First-principles data

Within G0W0 from r2SCAN (with r2SCAN's spin-orbit coupling added), AgIn(CO3)2 (space group P63/m) is found to have a calculated G0W0+SOC direct band gap of 5.24 eV and a lowest direct bandgap relative to the fundamental bandgap (one-shot GW with spin-orbit interaction) of 0.12 eV.

Within G0W0 from r2SCAN (with r2SCAN's spin-orbit coupling added), rhombohedral Cd$_4$Se$_3$S$_5$ (space group R3, #146) is found to have a calculated G0W0+SOC direct band gap of 2.33 eV and a lowest direct bandgap relative to the fundamental bandgap (one-shot GW with spin-orbit interaction) of 0.28 eV.

Within G0W0 from r2SCAN (with r2SCAN's spin-orbit coupling added), Li6AcSb3 (space group R-3m) is found to have a calculated G0W0+SOC direct band gap of 1.35 eV.

Within G0W0 from r2SCAN (with r2SCAN's spin-orbit coupling added), trigonal InAl$_3$Te$_6$ (space group P3$_2$, #145) is found to have a calculated G0W0+SOC direct band gap of 2.14 eV and a lowest direct bandgap relative to the fundamental bandgap (one-shot GW with spin-orbit interaction) of 0.19 eV.